First-principles data

β-HfB$_{2}$O$_{5}$ by HSE06 -> computed lowest direct bandgap 6.44 eV, computed band gap in the presence of spin-orbit coupling 6.30 eV, mass density 6.87 g cm⁻³, energy relative to competing phases -19 meV/atom